{"formula": "TlHg2AlBr4", "sg": "#1", "xc": "HSE", "calculated band gap [eV]": 2.56}
{"formula": "K2U2TiS6", "sg": "#12", "xc": "HSE", "calculated band gap [eV]": 0.59}
{"formula": "KLi2Np3S8", "sg": "#160", "xc": "HSE", "calculated band gap [eV]": 1.33}
{"formula": "Na3Ba2PaS6", "sg": "#12", "xc": "HSE", "calculated band gap [eV]": 3.25}
{"formula": "Tl2Ba2CaCu2O8", "sg": "#139", "xc": "HSE", "calculated band gap [eV]": 0.57}
{"formula": "K3IF8", "sg": "I4/mmm", "xc": "HSE", "calculated band gap [eV]": 5.50}
{"formula": "K2AgPS4", "sg": "P-1", "xc": "r2SCAN+rVV10", "calculated band gap [eV]": 2.64}
{"formula": "Ra2ZnPuO6", "sg": "#225", "xc": "HSE", "calculated band gap [eV]": 2.68}
{"formula": "SrSn4Se5", "sg": "#71", "xc": "HSE", "calculated band gap [eV]": 0.43}
{"formula": "RbGdBeS3", "sg": "#63", "xc": "HSE", "calculated band gap [eV]": 3.51}
{"formula": "NiP4", "sg": "C2/c", "xc": "HSE", "calculated band gap [eV]": 0.00}
{"formula": "ordered Nd2Zr1.5Ti0.5O7", "sg": "#166", "xc": "HSE", "remark": "4f levels left out", "calculated band gap [eV]": 4.90}
{"formula": "Sr2YAlTe5", "sg": "#36", "xc": "HSE", "calculated band gap [eV]": 1.76}
{"formula": "Rb2Cd2(SO4)3", "sg": "#198", "xc": "HSE", "calculated band gap [eV]": 5.99}
{"formula": "HgRuF5", "sg": "#15", "xc": "HSE", "calculated band gap [eV]": 1.70}
{"formula": "YPuS3", "sg": "#62", "xc": "HSE", "calculated band gap [eV]": 1.11}